Simulation summary

formula	system	theory	remark	result
pristine (0001) face of beta-Si₃N₄	band of the antisymmetric C-H stretch of CH3 bonded to N (the 3rd highest in wavenumber of 3 such; one mode per cell) at the reacting site after the step SiMe3(NMe2) → SiMe3* + NMe2*, 1.5 nm² cell	rev-vdW-DF2	the product may have lower forms	mean bond distance of the stretching bonds 1.107 Å
amorphous InGaZnO₄ with 6.9 OH/nm²	band of the C-C stretch of CH3 bonded to C (mixed with the rock of CH3 bonded to C; the lower in wavenumber of 2 such; 2 modes per cell) at the reacting site after the step O-H* + Si(OEt)4 → O-Si(OEt)3* + EtOH, 1.2 nm² cell	DFT-PBEsol	one small patch, and a learned potential made the glass; the product may have lower forms	mean bond distance of the stretching bonds 1.511 Å
hydroxylated (101) face of α-cristobalite SiO₂ with 4.9 OH nm⁻² present as single silanols	band of the symmetric C-H stretch of CH3 bonded to O (2 modes per cell) at the reacting site after the step O-Hf(OMe)3* + H2O → O-Hf(OH)(OMe)2* + MeOH (earlier: Hf(OMe)4 monomer binds at O-H and loses OMe as MeOH), 1.6 nm² cell	DFT-PBEsol	the product may have lower forms	mean bond distance of the stretching bonds 1.106 Å
hydroxylated (-111) surface of monoclinic HfO₂ with 2.3 terminal OH/nm² and 2.3 bridging OH/nm²	band of the Hf-O stretch of O bonded to Hf and Mo (mixed with the antisymmetric Hf-O stretch of O bonded to three Hf and Mo; Mo-O stretch of O bonded to three Hf and Mo; one mode per cell) at the reacting site before the step O-H* + O-MoO2Cl* → (O)2MoO2* + HCl (earlier: MoO2Cl2 binds at O-H and loses Cl as HCl), 1.3 nm² cell	r2SCAN+rVV10	other bonds also changed, which the equation doesn't show	mean bond distance of the stretching bonds 2.198 Å; longitudinal Cartesian force constant between the bonded atoms 2.7 eV/Å²; portion of the band attributable to the stated motion 41 %